First-principles data

- Ag2PSe4 (No. 63): r2SCAN meta-GGA mean Bader basin volume (Ag) 20.1 Å³, mean Bader basin volume (P) 15.2 Å³, mean Bader basin volume (Se) 28.5 Å³
- HfNi15Sn4 (No. 123): r2SCAN meta-GGA mean Bader basin volume (Hf) 11.9 Å³, mean Bader basin volume (Ni) 12.0 Å³, mean Bader basin volume (Sn) 14.8 Å³
- Nb4Pd3Se12 (No. 12): r²SCAN+rVV10 mean Bader basin volume (Pd) 17.1 Å³, mean Bader basin volume (Nb) 13.1 Å³, mean Bader basin volume (Se) 26.4 Å³
- PPtTe2Y4 (No. 10): r²SCAN+rVV10 mean Bader basin volume (Y) 15.9 Å³, mean Bader basin volume (Pt) 35.4 Å³, mean Bader basin volume (P) 31.9 Å³, mean Bader basin volume (Te) 40.0 Å³